HSE06 gives the (110) surface of Y4Ag3Zn (space group P4/mmm) (7.5 Å film) (remark: doubtful: it includes the strain energy of another functional's geometry) a surface energy σ of 1.1 J m⁻². r²SCAN gives GaPdY2(110) surface (space group Fm-3m, cubic) (d_slab = 12.4 Å) a surface energy σ of 1.1 J m⁻². PET-OMat-S (machine-learned potential) gives the (110) surface of NdCu2In (space group Fm-3m) (4.7 Å film) a surface energy σ of 0.9 J m⁻². SevenNet-0 (machine-learned potential) gives MnSi2(001) surface (space group I4/mmm, tetragonal) (d_slab = 3.7 Å) a surface energy σ of 1.4 J m⁻². HSE03 predicts that InNiMg(010) surface (space group Pnma, orthorhombic) (d_slab = 6.4 Å) (remark: doubtful: it includes the strain energy of another functional's geometry) has a surface energy σ of 1.0 J m⁻². MACE-MPA-0+D3(BJ) (machine-learned potential) predicts that Ca5S4Se(110) surface (space group C2/m, monoclinic) (d_slab = 7.6 Å) has a surface energy σ of 1.3 J m⁻². HSE06 gives UPO4Cl(001) surface (space group Cmcm, orthorhombic) (d_slab = 7.0 Å) (remark: doubtful: it includes the strain energy of another functional's geometry) a surface energy σ of 0.4 J m⁻². SCAN+rVV10 predicts that the (0001) surface of CuSe2 (space group P63/mmc) (9.7 Å film) (remark: doubtful: it includes the strain energy of another functional's geometry) has a surface energy σ of 0.8 J m⁻². r2SCAN+SOC predicts that Cu4Y3Si2(001) surface (space group C2/m, monoclinic) (d_slab = 23.0 Å) (remark: doubtful: it includes the strain energy of another functional's geometry) has a surface energy σ of 1.3 J m⁻². r²SCAN predicts that the (010) surface of Y3GaSe2 (space group Immm) (5.7 Å film) has a surface energy σ of 0.7 J m⁻². r²SCAN gives MnTl2SiSe4(100) surface (space group I-42m, tetragonal) (d_slab = 11.9 Å) (remark: not the ground state) a surface energy σ of 0.2 J m⁻². LDA gives Cu2O3(110) surface (space group Fdd2, orthorhombic) (d_slab = 3.7 Å) (remark: doubtful: it includes the strain energy of another functional's geometry) a surface energy σ of 2.0 J m⁻².